Calculated properties

At the HSE06 on r2SCAN geometries level, an O atom (bonded to 3 In; 2.66 Å from the defect) at an O vacancy (charge 0; the missing O was bonded to 2 In and 1 Ga; nearest metals Ga at 1.6 Å, In at 2.0 Å, In at 2.6 Å, In at 2.9 Å and In at 3.7 Å) in indium gallium oxide (amorphous, 3 In per 1 Ga) (remark: such values missed their lab check; a learned potential made the glass) shows a quadrupole coupling C_Q of ¹⁷O of 3.88 MHz.

According to BEEF-vdW on rev-vdW-DF2 geometries, an ordered monolayer of the alkyne C20H38 (R-C≡CH → RCC* + ½ H2, R = octadecyl) on bare Mo(110) (3.58 molecules per nm², 1 per cell) (remark: this kind of calculation missed its lab check; such changes were mostly too negative) has a change in work function on coating of -0.74 eV.

According to rev-vdW-DF2, *SiF3CH3 → *SiF2CH3 + *F over Ir(111) has a Si-F distance in the transition state (breaking bond) of 1.76 Å, a magnitude of the transition state's imaginary frequency (rigid slab) of 113 cm-1, a net Bader charge on the adsorbate in the transition state of -0.20 e and a zero-point correction to the forward barrier of -0.03 eV.

At the r2SCAN meta-GGA level, a Ga atom (neighbours O at 1.79, 1.84 and 1.87 Å; nearest metal Ga at 2.62 Å; 2.55 Å from the defect) with the most spin in its sphere at an O vacancy (charge +1; the missing O was bonded to 1 Ga and 3 Zn; nearest metals Zn at 2.1 Å, Zn at 2.2 Å, Zn at 2.5 Å, Ga at 2.5 Å and Ga at 3.1 Å) in amorphous phase of In-Ga-Zn-O with 1:3:6 cation stoichiometry (remark: a learned potential made the glass; this form is never the stable one in HSE06) shows a net s spin on the atom (in its PAW sphere) of 0.053 electrons, a net p spin on the atom (in its PAW sphere) of 0.102 electrons and a net d spin on the atom (in its PAW sphere) of 0.020 electrons.

At the RPBE on r2SCAN geometries level, a Ni-on-Nb substitution (Ni_Nb) in Nb2N [P-31m] (remark: not checked against measurements) shows a solution energy (against bulk Ni and bulk Nb) of 2.18 eV.

At the r2SCAN+rVV10 level, aniline adsorbed on hydroxylated bixbyite In2O3(111), with 3.4 bridging OH per nm² (coverage 0.56 per nm², intact) (remark: a bond of the surface opens) shows a net Bader charge on the adsorbate of 0.12 e and a vacuum level shift on adsorption of 0.01 eV.

According to r2SCAN meta-GGA, a B interstitial defect (B_i) in zinc-blende SiGe (an ordered alloy, net spin 1 μB at charge 0 and 0 μB at charge -1, in a metastable form at charge 0) (remark: one charge is never the lowest (negative U)) has a mass-weighted displacement ΔQ between the charge states (0/-1) of 4.43 amu^½ Å and a largest displacement of an atom between the charge states (0/-1) of 0.46 Å.

At the LC-ωPBE-D3(BJ)/SMD//B3LYP-D4 level, aqueous Si–N bond cleavage by HF and H3O⁺ at a SiH-NH corner site of the Si4(NH)6 cage model of silicon nitride (other corners H-terminated) (3 further explicit waters, etchant at 1 mol/L, its parts already together, associative path) (remark: this method missed its lab check; in ωB97M-V/SMD it lies below a neighboring minimum, so is no barrier from that side) shows a Gibbs energy of the first transition state relative to the separated reactants (Si-F forms and 3 H transfers, 25 °C) of -30.0 kJ/mol and a Gibbs energy of the second transition state relative to the separated reactants (Si-N breaks, 25 °C) of -92.3 kJ/mol.